Within WC, Zr2Sn in Pnma is found to have a calculated band-gap energy of 0.00 eV.
Within GGA-PBEsol, the (010) surface of Ba3Ag2Sn2 in C2/m (4.9 Å film) is found to have a surface energy of 0.63 J m⁻².